Simulation summary

Crystal; Symmetry; Method; Result
tetragonal TiVAl6 intermetallic; P4/mmm; r2SCAN; "C11 229 GPa; C12 96.4 GPa; C13 49.2 GPa; C33 262 GPa; C44 112 GPa; C66 146 GPa"
hexagonal barium strontium indium oxide BaSr2In6O12; P-6; r2SCAN; "C11 214 GPa; C12 99.0 GPa; C13 96.1 GPa; C33 282 GPa; C44 64.2 GPa"